Calculated properties

According to r2SCAN+rVV10, the reaction O-GaCl2* + H2O → O-GaCl(OH)* + HCl (co-reactant's ligand exchange; following O-H* + GaCl3 → O-GaCl2* + HCl; the grafted Ga is bonded to one O and one OH of the surface) on α-cristobalite SiO2(101) with 4.9 single silanols per nm² (1.63 nm² cell) (remark: not checked against measurements) has an energy of adsorption of the unreacted species (exothermic taken as negative) of -0.97 eV, a reaction energy from separated reactants to separated products of 0.47 eV, a pre-desorption reaction energy E_rxn (vs. separated reactants) of 0.23 eV and a gaseous product desorption energy of 0.24 eV.

According to rev-vdW-DF2, the band of the wag of NH2 bonded to Si (one mode per cell) at the reacting site before the step N-H* + HfCl4 → N-HfCl3* + HCl on amorphous Si3N4 surface terminated with 4.3 NH2 and 4.3 NH groups per nm² (1.2 nm² cell) (remark: such values missed their lab check in r2SCAN+rVV10; one small patch, and a learned potential made the glass) has a harmonic normal-mode frequency of 661 1/cm.

At the HSE06 on r2SCAN geometries level, an O atom (bonded to 3 In; 2.47 Å from the defect) at an O vacancy holding one H (charge -1; as H on metal; the missing O was bonded to 4 In; nearest metals In at 1.7 Å, In at 2.4 Å, In at 2.5 Å, In at 2.5 Å and Zn at 2.8 Å) in a-In-Zn-O (cation ratio In:Zn = 2:1) (remark: such values missed their lab check; a learned potential made the glass; it may ionize in a larger cell; metals trap two of the electrons, and in HSE06 such forms are almost never as stable as charge +1; includes a lasting rearrangement of the glass) shows an electric quadrupole coupling constant C_Q of the O-17 nucleus of 4.81 MHz.

At the r2SCAN+rVV10 level, perovskite BaZrO3:In,F (1 In_Zr + 1 F_O per 8 f.u.) (lowest arrangement found, stress-free, space group Pm) (remark: not checked against measurements; its symmetry isn't settled) shows an effective CN of Zr atoms of 6, a maximum deviation of zirconium from its ideal crystallographic position of 0.11 angstrom, an average In bond length of 2.135 angstrom, a minimum In bond distance d_min of 2.093 angstrom, an effective CN of In atoms of 5.9 and a maximum deviation of indium from its ideal crystallographic position of 0.07 angstrom.

According to r2SCAN meta-GGA, an O atom (bonded to 2 Ga and 1 Zn; 2.99 Å from the defect) at an O vacancy holding one H (charge +1; as H on metal; the missing O was bonded to 3 Ga; nearest metals Ga at 1.8 Å, Ga at 2.1 Å, Ga at 2.9 Å, Ga at 3.1 Å and Ga at 3.7 Å) in a-Ga-Zn-O (cation ratio Ga:Zn = 5:1) (remark: not checked against measurements; a learned potential made the glass; includes a lasting rearrangement of the glass; without the cell's charged background, about 0.2 eV higher per unit of positive charge; with the core hole its sign may differ) has an initial-state oxygen 1s core-electron binding energy minus its mean value in the film without defects of -0.19 eV and an O 1s binding energy shift without final-state effects, relative to the same atom in the absence of the defect of 0.31 eV.

At the r2SCAN with half a core hole level, an O atom (neighbours Zn at 1.97 Å (which has 5 O), Ga at 1.98 Å (5 O), In at 2.24 Å (5 O), In at 2.41 Å (5 O)) in amorphous In-Ga-Zn oxide (In:Ga:Zn = 2:3:1) (defect-free, quenched sample 4, 1 eV broadening, energy scale calibrated to ZnO's measured peak) (remark: such values missed their lab check; a learned potential made the glass) shows an O K-edge onset energy (σ = 0.25 Mb) of 531.59 eV, an E_centroid (O K-edge XAS, 528–548 eV) of 538.75 eV, an E_peak (O K-edge XAS, peak 1 of 4) of 533.4 eV, a photon energy of O K-edge absorption peak 2 of 4 of 536.8 eV, an O K-edge XANES peak position (peak 3 of 4) of 539.5 eV and an O K-edge XANES peak energy (peak 4 of 4) of 544.3 eV.

At the r2SCAN ΔSCF on r2SCAN+rVV10 geometries level, an In atom (bonded to 3 Cl, and to 3 O of the surface) of intact adsorbed InCl3 on bare α-Al2O3(0001) (coverage 0.73 per nm²) (remark: its lab check passed, but had no case like this; its calibration, in a metal, may not carry over) shows an EB(In 3d5/2) (adsorbate-free surface E_vac = 0, calibrated to one experimental line) of 451.24 eV.

According to LAK on r2SCAN geometries, an O atom (bonded to 1 Ga and 2 Zn; 3.44 Å from the defect) at an O vacancy holding one H (charge -1; as H on metal; the missing O was bonded to 3 Ga; nearest metals Ga at 1.6 Å, Ga at 1.7 Å, Ga at 2.2 Å, Zn at 3.3 Å and Ga at 3.5 Å) in amorphous Ga-Zn oxide (Ga:Zn = 2:1) (remark: such values missed their lab check; a learned potential made the glass; metals trap two of the electrons) has an electric quadrupole coupling constant C_Q of the O-17 nucleus of 5.21 MHz.

According to HSE06 hybrid DFT, Cr on Al's site in zinc-blende AlAs (F-43m) (net spin 2 μB at charge +1 and 3 μB at charge 0) (remark: may be a broken-symmetry spin state; such values missed their lab check) has a relaxation energy in charge state +1, from the equilibrium geometry of charge state 0 of 0.19 eV, a Huang–Rhys S of the final charge state +1 after a vertical transition at the geometry of charge state 0 of 11, an energy of the effective phonon mode at charge +1, 1D configuration coordinate for the +1/0 transition of 14 meV, a relaxation energy in charge state 0, from the equilibrium geometry of charge state +1 of 0.19 eV, a Huang–Rhys S of the final charge state 0 after a vertical transition at the geometry of charge state +1 of 11 and an energy of the effective phonon mode at charge 0, 1D configuration coordinate for the +1/0 transition of 15 meV.

At the r2SCAN meta-GGA level, S diffusion along the Σ13 (320)[001] symmetric tilt grain boundary in fcc Cu (remark: this method missed its lab check) shows a migration barrier of the S_Cu–V_Cu complex in the [001] direction of 0.66 eV and a migration barrier of the S_Cu–V_Cu complex in the [2-30] direction of 1.27 eV.

At the RPBE level, a 5-atom Co cluster supported on TiN(111), where a full O layer sits in the lattice sites of the next N layer and one O in three bears H (unreacted with the surface) (remark: the same calculation in r2SCAN+rVV10 missed its lab check; a larger cell may hold a lower, longer shape; rests on an intact structure that is metastable against reacting with the surface; an idealized termination; the flat form isn't level) shows an energy of the heaped or upright form relative to the flat-lying form of -0.66 eV.

At the RPBE level, a single Au adatom on Ir(111) under 3% of biaxial compression (remark: not checked against measurements) shows a minimum activation energy for surface diffusion by hopping of 0.117 eV.

According to DFT-LDA, a parallel MoSi2N4 bilayer with the top layer sliding from AbBcBbA BcCaCcB to AbBcBbA CaAbAaC stacking (under a vertical pressure of 8 GPa, sites lettered from the bottom, anions in capitals) (remark: not checked against measurements) has an a (constrained to the monolayer lattice constant aML) of 2.878 angstrom, a change in the electrostatic potential offset (upper vacuum plateau minus lower) of -775.0 mV, a 2D switchable OOP polarization (half the absolute change in dipole moment per area) of 3.431 pC/m, an interlayer sliding barrier of 38.96 meV per unit cell, a sliding energy barrier per unit area of 5.429 meV/Å^2 and an ideal interlayer shear strength of 1629 MPa.

According to RPBE, a vacancy on the Ca sublattice complexed with N in an interstitial position (V(Ca)–N(i)) in CaSi2 (No. 166) (in a hole beside the vacant site) (remark: not checked against measurements; probably only metastable against splitting into two defects) has a formation energy relative to the most stable N site in the extreme Ca-rich limit, where a native defect has zero formation energy of 2.90 eV, a formation energy relative to the most stable N site in the extreme Si-rich limit, where a native defect has zero formation energy of 0.64 eV and a relative formation energy of N (most stable site = 0) at chemical potentials midway between the two limits of 1.77 eV.

At the RPBE at r2SCAN's lattice level, H in an interstitial position (H(i)) in A-La2O3 (charge -1, D3d symmetry, local vibrational mode: the 3rd highest of 3, mostly of atoms other than the defect's H) (remark: its lab check passed, but had no case like this; may lie within the host's longitudinal optical band) shows a harmonic wavenumber for a supercell of 70 lattice sites with single-k-point sampling of 557 1/cm.

According to binary-encounter-Bethe (BEB) theory on G0W0 levels//ωB97X-D3(BJ), gaseous TiCl4(PH3) (name: tetrachloro(phosphine)titanium) (remark: not checked against measurements) has a total electron-impact ionization cross section at the peak of 22.2 Å² and an electron energy at the ionization cross section maximum of 68 eV.

According to r2SCAN + T-matrix and Boltzmann transport, a C substitutional on Be (C(Be)) in bromellite (BeO) (charge -2, C relaxed off the site, like an interstitial beside a vacancy, no free-carrier scattering, 1e20 defects/cm³, averaged over directions) (remark: this method missed its lab check on dopants that give free carriers; the defect's scattering is probably a little low) has a lattice contribution to thermal conductivity at 300 K including boundary scattering with Lb = 20 nm of 35.5 W m-1 K-1, a lattice contribution to thermal conductivity at 300 K including boundary scattering with Lb = 100 nm of 63.8 W m-1 K-1 and a lattice contribution to thermal conductivity at 300 K including boundary scattering with Lb = 1000 nm of 93.4 W m-1 K-1.

At the harmonic transition-state theory on rev-vdW-DF2 level, the reaction Ti(CH3)2Cp2* → Ti(CH3)Cp2* + CH3* on Si-terminated C54-TiSi2(111) precovered with 2.8 (Cp) per nm² (1.82 nm² cell) (remark: this method missed its lab check on clean surfaces' barriers; no saddle, and the path may rise further; may be too fast, as any rise to the separated fragments isn't counted) shows a log10 of the rate constant of the forward reaction in s⁻¹ at 200 °C of 10.1, a log10 of the rate constant of the forward reaction in s⁻¹ at 300 °C of 10.4 and a log10 of the rate constant of the forward reaction in s⁻¹ at 400 °C of 10.7.

According to r2SCAN meta-GGA, an O atom (bonded to 2 In and 1 Zn; 3.62 Å from the defect) at an O vacancy (charge 0; the missing O was bonded to 1 In and 2 Zn; nearest metals Zn at 1.6 Å, Zn at 1.6 Å, In at 2.1 Å, Zn at 2.8 Å and In at 3.0 Å) in In-Ga-Zn oxide (amorphous, 1:1:2 metal atomic ratio) (remark: such values missed their lab check; a learned potential made the glass) has an electric quadrupole coupling constant C_Q of the O-17 nucleus of 3.54 MHz and an electric field gradient asymmetry parameter of 0.72.

At the HSE06 ΔSCF on r2SCAN+rVV10 geometries level, an F atom (bonded to Mo; one of 2 alike) of intact adsorbed MoF6 on (-111) face of monoclinic-phase HfO2 hydroxylated to 2.3 terminal and 2.3 bridging OH nm⁻² with 2.3 coadsorbed H2O nm⁻² (coverage 0.76 per nm²) (remark: not checked against measurements; a bond of the surface opens; less sure, as electrons probably drifted into a level that the hole pulls down) shows a F 1s binding energy minus that of F bonded to Mo in gaseous MoF6 of -3.47 eV.

According to RPBE, a single Os adatom on Zn(0001) (remark: the same calculation in r2SCAN+rVV10 missed its lab check on barriers; the adatom is partly embedded, or the surface buckles under it) has a minimum activation energy for surface diffusion by hopping of 1.206 eV.

At the HSE06 ΔSCF on r2SCAN geometries level, Al on Ti's site next to F on O's site in rutile TiO2 (P42/mnm) (charge 0, atom: Ti with 5 O at 1.83 to 1.95 Å and 1 F at 2.18 Å, 2.2 Å from the defect) (remark: such values missed their lab check, which had only other elements) shows a ΔBE(Ti 2p) vs. defect-free bulk of -0.11 eV.

At the G0W0@ωB97X-D3(BJ)//ωB97X-D3(BJ) level, gaseous La(NH2)(OEt)2 (name: amidodiethoxolanthanum) (remark: not checked against measurements) shows an EB of occupied level 13 (numbered from the HOMO, degenerate levels grouped) of 23.0 eV, an EB of occupied level 14 (numbered from the HOMO, degenerate levels grouped) of 23.8 eV, an EB of occupied level 15 (numbered from the HOMO, degenerate levels grouped) of 25.0 eV, an EB of occupied level 16 (numbered from the HOMO, degenerate levels grouped) of 25.1 eV, an EB of occupied level 17 (numbered from the HOMO, degenerate levels grouped) of 25.7 eV and an EB of occupied level 18 (numbered from the HOMO, degenerate levels grouped) of 29.4 eV.

According to DD-r2SCAN, C in an interstitial position (C(i)) in monoclinic ZrO2 (net spin 1 μB at charge -3 and 0 μB at charge -4, in a metastable form at charge -4) (remark: one charge is never the lowest (negative U); the same atoms are lower as another defect; the host also self-traps holes; such values missed their lab check) has a vertical emission energy for radiative hole capture at charge state -4 of 3.23 eV and an E_opt (vertical), hole photoionization to the valence band from charge -3 of 5.94 eV.

According to HSE06 hybrid DFT, an interstitial of B within the atomic layer of free-standing single-layer InSe (remark: the defect holds the carrier little better than the perfect sheet does; such values missed their lab check) has an E(2+/+) - E_VBM of -0.51 eV, an E_CBM - E(2+/+) of 2.78 eV and a CTL (+2/+1) w.r.t. vacuum of -6.95 eV.

According to harmonic transition-state theory on rev-vdW-DF2, the step in which adsorbed Pt(CH2CHCH2) and adsorbed O react to give adsorbed Pt(CH2CCH2) and adsorbed OH on Pt(111) (remark: this method missed its lab check on barriers) has a log10 of the forward rate constant in site⁻¹ s⁻¹ at 200 °C and unit coverages of -0.2, a log10 of the forward rate constant in site⁻¹ s⁻¹ at 300 °C and unit coverages of 2.1, a log10 of the forward rate constant in site⁻¹ s⁻¹ at 400 °C and unit coverages of 3.7 and a log10 of the reverse reaction rate per site in s⁻¹ at unit coverages and 300 °C of 4.4.

At the transition-state theory on r2SCAN+rVV10 level, the reaction As-As + HF → As-F + H-As of one molecule with one As-As bond in amorphous-phase As2Se3 (at one 2.46 Å bond picked as typical, with the attacked As bonded to 2 Se and 1 As, and the leaving As to 2 Se and 1 As at angles of 88° and 105° to the bond) (remark: not checked against measurements; a learned potential made the glass; the highest of 2 saddles; no tunnelling or back reaction) shows a log₁₀ A (pre-exponential factor A in s⁻¹, with zero-point correction, 900 °C) of 12.6.

According to r2SCAN meta-GGA, an O atom (bonded to 2 In and 2 Ga; 3.54 Å from the defect) at an O vacancy holding one H (charge -1; as H on metal; the missing O was bonded to 4 In; nearest metals In at 1.8 Å, In at 2.1 Å, In at 2.5 Å, In at 2.5 Å and Ga at 3.4 Å) in amorphous In-Ga-Zn oxide (In:Ga:Zn = 4:1:1) (remark: not checked against measurements; a learned potential made the glass; it may ionize in a larger cell; metals trap two of the electrons, and in HSE06 such forms are almost never as stable as charge +1; without the cell's charged background, about 0.2 eV higher per unit of positive charge; with the core hole its sign may differ) has an initial-state oxygen 1s core-electron binding energy minus its mean value in the film without defects of 0.52 eV and an O 1s binding energy shift without final-state effects, relative to the same atom in the absence of the defect of -0.04 eV.

According to PW6B95-D3(BJ) on a saddle from the learned potential OrbMol-v2, the gas-phase protolysis MoHF5 + H2 → MoH2F4 + HF (remark: not checked against measurements; DFT didn't confirm this saddle) has a relative electronic energy ΔE of the singlet TS (separated reactants as zero) of 93.5 kJ/mol.

According to binary-encounter-Bethe (BEB) theory on G0W0 levels//ωB97X-D3(BJ), gaseous ZnEt(OSiMe3) (name: ethyl(trimethylsiloxo)zinc) (remark: not checked against measurements) has a total electron impact ionisation cross-section at 10 eV of 0.0131 Å², a total electron impact ionisation cross-section at 12 eV of 0.694 Å², a total electron impact ionisation cross-section at 15 eV of 2.95 Å², a total electron impact ionisation cross-section at 20 eV of 8.19 Å², a total electron impact ionisation cross-section at 30 eV of 15.7 Å² and a total electron impact ionisation cross-section at 50 eV of 21.9 Å².

According to HSE06 hybrid DFT, a vacancy on the Y sublattice complexed with a Hf substitutional on Y (V(Y)–Hf(Y)) in cubic Y2O3 (charge -1, spin 1/2, on the Y site with 6 O at a mean 2.28 Å and the Y site with 6 O at a mean 2.28 Å, about C1 symmetry, nucleus: O with 3 Y at 2.28 to 2.40 Å, with the most spin) (remark: this charge is never the stable one) has a ¹⁷O Fermi contact term of -40.5 MHz, an electron–nuclear dipolar coupling constant T for ¹⁷O (A∥ = A_iso + 2T) of -126 MHz, an e²qQ/h for ¹⁷O of -16.0 MHz, an asymmetry parameter η of 0.03, a Voronoi spin population of the atom of 0.887 electrons and a site-projected net spin of s character (PAW sphere) of 0.012 electrons.

At the transition-state theory on HSE06-D3(BJ)//r2SCAN+rVV10 with a CCSD(T) cluster correction level, the etch step (*Si)(*SiF)SiF2 + H2O(g) → (*Si)SiF2(OH) + *SiHF (H2O breaking the Si-Si chain bond; once the site has reacted with 1 F2) on Si(110):F (1 F per top Si) (1.25 nm² cell) (remark: r2SCAN+rVV10 missed its lab check on barriers) shows a log10 of the rate of passage through the TS in s⁻¹ per free site from the gas-phase reactant at 1 Torr and 25 °C of -21.6, a log10 of the rate of passage through the TS in s⁻¹ per free site from the gas-phase reactant at 1 Torr and 250 °C of -11.6, a log10 of the rate of passage through the TS in s⁻¹ per free site from the gas-phase reactant at 1 Torr and 600 °C of -6.1, a log10 k (k in s⁻¹, reaction from the adsorbed state, 25 °C) of -17.0, a log10 k (k in s⁻¹, reaction from the adsorbed state, 250 °C) of -4.7 and a log10 k (k in s⁻¹, reaction from the adsorbed state, 600 °C) of 1.8.